Simulation summary

With r²SCAN, we obtain for a neutral silicon antisite on the tellurium site (Si_{Te}) (site 2 of 2) in Y6SiTe3S2 [C2/m] (36-atom cell, from the pure elements) an E_form of 1.6 eV.
Calculations on a neutral boron interstitial (B_{i}) in Ru2Co3Ni [Pm] (36-atom cell, from the pure elements) with PBEsol yield an E_form of 0.6 eV.
With LDA, we obtain for a neutral Cu vacancy (12-fold site) in Cu7Zn2 [P-62m] (27-atom cell, Zn-rich) (remark: doubtful: it includes the strain energy of another functional's geometry) an E_form of 1.0 eV.
With AM05, we obtain for a neutral zirconium vacancy defect (Vac_{Zr}) in ZrRuP [P31m] (27-atom cell, from the pure elements) (remark: doubtful: it includes the strain energy of another functional's geometry) an E_form of 3.6 eV.
Calculations on a neutral arsenic vacancy defect (Vac_{As}) in Ba4AsSe2 [P2_1/m] (28-atom cell, from the pure elements) with PBEsol yield an E_form of 3.2 eV.
Calculations on a neutral oxygen interstitial (O_{i}) in Li4ZnN2 [R-3m] (28-atom cell, from the pure elements) with MS1 (remark: doubtful: it includes the strain energy of another functional's geometry) yield an E_form of -0.9 eV.
With BEEF-vdW, we obtain for a neutral Ba vacancy in Ba2Cu4SnGe3 [P-4m2] (30-atom cell, from the pure elements) (remark: doubtful: it includes the strain energy of another functional's geometry) an E_form of 3.1 eV.
Calculations on a neutral potassium vacancy defect (Vac_{K}) (6-fold site) in K3TcC4N4O2 [P-1] (28-atom cell, from the pure elements) with r²SCAN yield an E_form of 5.5 eV.